compound, symmetry, case, method, remark, result
RuCoSr₃O₆, "R3̄c, no. 167", "Fe dopant on a Ru site, 1-in-4 replacement", r²SCAN+rVV10, -, cell spin magnetic moment 20 μ_B; highest spin magnetic moment among all atomic sites 2.691 μ_B
In₃NAsSb, "Cm, no. 8", -, DFT (r2SCAN), -, DOS within ~0.4 eV of EF 0.107 states/eV per atom
Pd₃HfTe₇Se, "P3m1, no. 156", "Ni dopant on a Pd site (site 3 of 3), 1-in-9 replacement", BEEF-vdW, doubtful: it includes the strain energy of another functional's geometry, energy of substitution 0.2 eV
In2Ga2Se3Te, P3m1, "neutral Te vacancy (site 1 of 2), 48-atom cell, from the pure elements", HSE06+D3(BJ), doubtful: it includes the strain energy of another functional's geometry, E_form 2.9 eV
FeNa₂Br₄, "Cmmm, no. 65", "Cl dopant on a Br site (5-fold site), 12.5% Cl-doped", PBEsol+DMFT, -, maximum long-time d-shell magnetic moment in the paramagnetic phase 3.893 μ_B; max. d-shell μ_inst 3.907 μ_B
Ni₅Co₃, "P2/m, no. 10", -, DFT (PBEsol), -, V/N 10 Å³ per atom
SnGe₃O₈, "C2, no. 5", -, DFT (PBEsol), -, lattice parameter a 6.993 Å; b 7.000 Å; c 7.533 Å
CdAg₂P₂S₆, -, "neutral P antisite on the S site in a sheet, 33-atom host supercell", hybrid DFT (HSE06), -, vertical height h between the lowest and highest atoms 3.779 Å; largest host-atom relaxation distance 0.222 Å
VZrGe(001), "I4/mmm, no. 139", t_film = 21.6 Å, r²SCAN+rVV10, -, DOS within ~0.2 eV of EF 0.536 states/eV per atom
Ti3V5Cr16, P-43m, -, MACE-MPA-0 (machine-learned potential), -, shear sound speed (polycrystalline) 3.197 km/s; θD from elastic constants 455.0 K
Sn₃ZrS₇Se, "Pm, no. 6", "2D form, 1 monolayer", HLE17, -, ionisation energy 7.8 eV
LaNa₃Cl₆(112̄0), "R3̄, no. 148", t_film = 10.5 Å, HSE12s, -, electron affinity χ 2.1 eV
Au₆BaGe, "R3̄m, no. 166", -, MACE-MPA-0 (machine-learned potential), -, isotropic shear modulus μ (Hill approximation) 11.41 GPa; isotropic Young's modulus in the Voigt–Reuss–Hill (VRH) scheme 32.52 GPa; stiffness matrix element C11 108.8 GPa; stiffness matrix element C12 65.82 GPa; stiffness matrix element C13 55.53 GPa; stiffness matrix element C33 90.32 GPa
TiAl3, -, "(111) film, about 9 Å thick, with Rh for the outermost Al", v2-sregTM, -, theoretical energy gap 0.0 eV
Ag₂Pt₃(110), "I4/mmm, no. 139", t_film = 3.9 Å, TASK, -, work function Φ 4.8 eV
Cs2Ga3, I4/mmm, -, PET-MAD-S 1.6 (machine-learned potential), without LO-TO splitting, maximum zone-center phonon frequency (no LO-TO splitting) 253 cm^-1